DFT results

We ran B3LYP-D4/C-PCM on the second transition state in the aqueous cleavage of the Si-O bond of Si(SiH3)3-OH (a cluster model of silicon) by OH⁻ (3 further explicit waters, etchant at 1 mol/L, associative path; at this point: Si-O breaks) and found that its Si-O bond distance (bond to the leaving group) is 2.472 Å and its magnitude of the imaginary wavenumber is 88 cm⁻¹.
We ran ωB97X-D3(BJ) on the gas-phase protolysis SiH2I2 + CH3CH2OH → SiH2IOCH2CH3 + HI and found that its length of the newly formed Si–O bond in the first product is 1.63 Å, its Si-O Mayer BO (bond formed, product 1) is 1.21, its Hirshfeld stockholder charge on the first product's silicon atom is 0.36 e, its length of the newly formed H–I bond in the second product is 1.61 Å and its Mayer bond order of the new H-I bond in the second product is 0.99.
We ran B3LYP-D4/C-PCM on the first intermediate in the aqueous cleavage of the Si-O bond of Si(OH)2F-OSi(OH)3 (a cluster model of SiO2) by HF (4 further explicit waters, etchant at 1 mol/L, associative path; at this point: adduct) and found that its Si-O bond distance (bond to the leaving group) is 1.654 Å.
When intermediate IM2 in the Si-O bond-breaking reaction of HF₂⁻(aq) with the SiO₂ model cluster Si(OH)₃-OSi(OSiH₃)₃ (3 further explicit waters, etchant at 1 mol/L, associative path; at this point: adduct) is calculated with B3LYP-D4/C-PCM, the Si-O bond distance (bond to the leaving group) is 2.016 Å, the new Si–F bond length is 1.680 Å and the angle between the newly formed bond and the leaving-group bond is 177 deg.